We ran r2SCAN on VPd9Cu2 [P4/mmm] and found that its mean Bader charge (V) is 1.31 e, its mean Bader charge (Pd) is -0.21 e and its mean Bader charge (Cu) is 0.30 e.
We ran r2SCAN+rVV10 on triclinic C₁₄H₁₈O₂ [P-1, No. 2] and found that its mean Bader charge (C) is 0.09 e, its mean Bader charge (H) is 0.06 e and its mean Bader charge (O) is -1.20 e.
When orthorhombic Rb₂CoO₄ [Pnma, No. 62] is calculated with r2SCAN+U, the mean Bader charge (Rb) is 0.89 e, the mean Bader charge (Co) is 1.68 e and the mean Bader charge (O) is -0.86 e.
We ran r2SCAN+rVV10 on triclinic ordered Ta₀.₅Nb₀.₅Te₂ [P1, No. 1] and found that its mean Bader charge (Ta) is 1.16 e, its mean Bader charge (Nb) is 1.19 e and its mean Bader charge (Te) is -0.59 e.
When monoclinic Mg₃Pt₂Zn₂ [C2/m, No. 12] is calculated with r2SCAN, the mean Bader charge (Mg) is 1.57 e, the mean Bader charge (Pt) is -2.27 e and the mean Bader charge (Zn) is -0.08 e.
We ran r2SCAN on orthorhombic Nb₃Ru₃Ir₂ [Pmmm, No. 47] and found that its mean Bader charge (Nb) is 1.34 e, its mean Bader charge (Ru) is -0.49 e and its mean Bader charge (Ir) is -1.26 e.
We ran r2SCAN on orthorhombic Ca₅Te₃O₁₄ [Cmce, No. 64] and found that its mean Bader charge (Ca) is 1.63 e, its mean Bader charge (Te) is 3.45 e and its mean Bader charge (O) is -1.32 e.
When Ag2BeGeS4 [I-4] is calculated with r2SCAN, the mean Bader charge (Ag) is 0.45 e, the mean Bader charge (Be) is 1.68 e, the mean Bader charge (Ge) is 1.43 e and the mean Bader charge (S) is -1.00 e.
We ran r2SCAN on SmPdP [P63/mmc] and found that its mean Bader charge (Sm) is 1.71 e, its mean Bader charge (Pd) is -0.67 e and its mean Bader charge (P) is -1.04 e.
We ran r2SCAN+rVV10 on orthorhombic CH₂O₂·HF [Pnma, No. 62] and found that its mean Bader charge (C) is 1.67 e, its mean Bader charge (H) is 0.53 e, its mean Bader charge (O) is -1.24 e and its mean Bader charge (F) is -0.78 e.
When tetragonal SrMg₂ZnSi [I4mm, No. 107] is calculated with r2SCAN, the mean Bader charge (Sr) is 1.36 e, the mean Bader charge (Mg) is 1.38 e, the mean Bader charge (Zn) is -1.75 e and the mean Bader charge (Si) is -2.36 e.
We ran r2SCAN+rVV10 on rhombohedral Bi₂Sn₃Te₂S₄ [R-3m, No. 166] and found that its mean Bader charge (Bi) is 0.92 e, its mean Bader charge (Sn) is 1.07 e, its mean Bader charge (Te) is -0.44 e and its mean Bader charge (S) is -1.04 e.
We ran r2SCAN on Y4Ru3Zn [P4/mmm] and found that its mean Bader charge (Y) is 1.51 e, its mean Bader charge (Ru) is -1.70 e and its mean Bader charge (Zn) is -0.92 e.
We ran r2SCAN+rVV10 on trigonal YAl₃Cl₁₂ [P3₁12, No. 151] and found that its mean Bader charge (Y) is 2.19 e, its mean Bader charge (Al) is 2.46 e and its mean Bader charge (Cl) is -0.80 e.
We ran r2SCAN on trigonal ScHfCu₂Sn₂ [P3m1, No. 156] and found that its mean Bader charge (Sc) is 1.48 e, its mean Bader charge (Hf) is 1.34 e, its mean Bader charge (Cu) is -0.63 e and its mean Bader charge (Sn) is -0.78 e.
When orthorhombic Ag₃(AsF₆)F₂ [C222, No. 21] is calculated with r2SCAN+rVV10, the mean Bader charge (Ag) is 0.75 e, the mean Bader charge (As) is 3.25 e and the mean Bader charge (F) is -0.69 e.
We ran r2SCAN on hexagonal Pt₂ZrAl [P6₃/mmc, No. 194] and found that its mean Bader charge (Pt) is -1.95 e, its mean Bader charge (Zr) is 1.90 e and its mean Bader charge (Al) is 2.01 e.
When tetragonal Mn₃NiPd₁₂ [P4/mmm, No. 123] is calculated with r2SCAN, the mean Bader charge (Mn) is 0.97 e, the mean Bader charge (Ni) is 0.37 e and the mean Bader charge (Pd) is -0.27 e.
We ran r2SCAN on Th2CH [P3m1] and found that its mean Bader charge (Th) is 1.45 e, its mean Bader charge (C) is -2.10 e and its mean Bader charge (H) is -0.81 e.
When orthorhombic Pd₄Au₃ [Immm, No. 71] is calculated with r2SCAN, the mean Bader charge (Pd) is 0.07 e and the mean Bader charge (Au) is -0.09 e.
We ran r2SCAN+rVV10 on rhombohedral BaBi₂As₂ [R-3m, No. 166] and found that its mean Bader charge (Ba) is 1.32 e, its mean Bader charge (Bi) is 0.29 e and its mean Bader charge (As) is -0.95 e.
When orthorhombic Sc₅NiIn₂ [Pbam, No. 55] is calculated with r2SCAN, the mean Bader charge (Sc) is 1.33 e, the mean Bader charge (Ni) is -2.43 e and the mean Bader charge (In) is -2.11 e.
We ran r2SCAN on monoclinic K₂SrP₂O₆ [C2/m, No. 12] and found that its mean Bader charge (K) is 0.87 e, its mean Bader charge (Sr) is 1.69 e, its mean Bader charge (P) is 3.03 e and its mean Bader charge (O) is -1.58 e.
We ran r2SCAN on Li2CeP2 [P-3m1] and found that its mean Bader charge (Li) is 0.87 e, its mean Bader charge (Ce) is 1.71 e and its mean Bader charge (P) is -1.72 e.
We ran r2SCAN+rVV10 on Cs2Nd2US6 [C2/m] and found that its mean Bader charge (Cs) is 0.82 e, its mean Bader charge (Nd) is 1.96 e, its mean Bader charge (U) is 2.14 e and its mean Bader charge (S) is -1.28 e.
We ran r2SCAN on monoclinic LaNiAu [P2₁/c, No. 14] and found that its mean Bader charge (La) is 1.44 e, its mean Bader charge (Ni) is -0.51 e and its mean Bader charge (Au) is -0.94 e.
We ran r2SCAN on monoclinic AuInP₂ [C2/m, No. 12] and found that its mean Bader charge (Au) is -0.47 e, its mean Bader charge (In) is 0.74 e and its mean Bader charge (P) is -0.14 e.
When C3H4CuN3S [P21/c] is calculated with r2SCAN+rVV10, the mean Bader charge (Cu) is 0.64 e, the mean Bader charge (C) is 0.74 e, the mean Bader charge (N) is -0.98 e, the mean Bader charge (H) is 0.08 e and the mean Bader charge (S) is -0.23 e.
We ran r2SCAN on hexagonal Hf₃CoNi₂Al₃ [P-62m, No. 189] and found that its mean Bader charge (Hf) is 1.52 e, its mean Bader charge (Co) is -3.33 e, its mean Bader charge (Ni) is -2.40 e and its mean Bader charge (Al) is 1.20 e.
When tetragonal Nb₂AlSb₃ [P-4m2, No. 115] is calculated with r2SCAN, the mean Bader charge (Nb) is 0.73 e, the mean Bader charge (Al) is 1.04 e and the mean Bader charge (Sb) is -0.83 e.
When orthorhombic Ca₃Al₈ [Immm, No. 71] is calculated with r2SCAN, the mean Bader charge (Ca) is 1.35 e and the mean Bader charge (Al) is -0.51 e.
When CsLiZrS3 [Cmcm] is calculated with r2SCAN, the mean Bader charge (Cs) is 0.83 e, the mean Bader charge (Li) is 0.86 e, the mean Bader charge (Zr) is 2.22 e and the mean Bader charge (S) is -1.30 e.